Simulation summary

## CoCu$_2$Al$_4$ [C2/m], (110) slab, 7.9 Å thick layer
r²SCAN results
electronic density of states near the Fermi level (within about 0.2 eV): 0.469 states/eV per atom

## Co$_5$CuGa$_4$ [P4/mmm], (110) slab, 4.0 Å thick layer
PBEsol+DMFT results
max. long-lived d moment (PM state): 1.061 μB
largest unscreened (instantaneous) d-shell local moment: 1.640 μB
ratio of the quasiparticle effective mass to the band mass: 2.651

## rock-salt cadmium selenide, $\mathrm{Ag_{Cd}}$ center, 1/16 substitution
r²SCAN results
substitution energy E$_{sub}$: 1.49 eV

## Ga3Al2P2Sb3 [R3m]
vdW-DF2 results
remark: doubtful: it includes the strain energy of another functional's geometry
heat of formation: -0.26 eV/atom

## RuAl2 [Fddd], (001) surface, 6.6 Å film
PBEsol results
surface formation energy: 2.11 J m-2

## Ti$_{10}$B$_3$C$_3$Si$_4$ [P2/m]
r²SCAN results
heat of formation: -0.74 eV/atom

## Mn3Si [Pmmn]
PBEsol+DMFT results
max. long-lived d moment (PM state): 1.653 μB
largest unscreened (instantaneous) d-shell local moment: 2.522 μB

## MgLa2Zn [P4/mmm], (110) surface, 8.0 Å film
r²SCAN results
surface formation energy: 0.85 J m-2